DFT results

Task: estimate the SevenNet-l3i5 (machine-learned potential) result for antiperovskite Mn4N in Pm-3m.
Answer: ΔH_f -0.18 eV atom⁻¹
As measured, Mn4N (Pm-3m) has a formation enthalpy of -30.3 kcal/mol (298 K).

Q: What does LAK give for cubic AgCo2Nb in Pm-3m?
A: The ΔH_f is 0.45 eV atom⁻¹.

Task: estimate the MS0 result for SnPb2STe2 in C2/m (remark: doubtful: it includes the strain energy of another functional's geometry).
Answer: ΔH_f -0.33 eV atom⁻¹

Q: What does MACE-MPA-0 (machine-learned potential) give for trigonal Ta3NaLi2O9 in P-3m1?
A: The ΔH_f is -2.77 eV atom⁻¹.

Q: What does optB88-vdW give for CaLaPd2As2 in P-3m1?
A: The ΔH_f is -1.15 eV atom⁻¹.

Task: estimate the PBEsol result for orthorhombic BiBa3As4 in Immm.
Answer: ΔH_f -0.83 eV atom⁻¹

Q: What does PET-OMat-S (machine-learned potential) give for rhombohedral Zn6SnS7 in R3m?
A: The ΔH_f is -0.71 eV atom⁻¹.

Q: What does HSE06 give for monoclinic Zn4Pd4ScYSr2 in C2/m?
A: The ΔH_f is -0.70 eV atom⁻¹.

Task: estimate the PBEsol result for tetragonal AuPtTi in I4mm.
Answer: ΔH_f -0.72 eV atom⁻¹

Task: estimate the PBEsol result for Ba2GeF8 in C2/m.
Answer: ΔH_f -3.27 eV atom⁻¹

Task: estimate the LDA result for trigonal Cu2Ru in P-3m1 (remark: doubtful: it includes the strain energy of another functional's geometry).
Answer: ΔH_f 0.23 eV atom⁻¹

Q: What does r²SCAN give for rhombohedral PtMnS2 in R-3m (remark: doubtful: it relaxed to a cell whose proportions differ from the given one's by over 8%)?
A: The ΔH_f is -0.51 eV atom⁻¹.

Q: What does PBEsol give for orthorhombic AlNb3Hf2N6 in Amm2?
A: The ΔH_f is -1.32 eV atom⁻¹.

Q: What does r2SCAN+rVV10 give for rhombohedral La4Se3 in R-3m?
A: The ΔH_f is -1.87 eV atom⁻¹.

Task: estimate the r2SCAN+D3(BJ) result for rhombohedral Li5NaO6 in R32 (remark: doubtful: it includes the strain energy of another functional's geometry).
Answer: ΔH_f -1.48 eV atom⁻¹

Task: estimate the LDA result for tetragonal Al2CoTi in P4/mmm (remark: doubtful: it includes the strain energy of another functional's geometry).
Answer: ΔH_f -0.52 eV atom⁻¹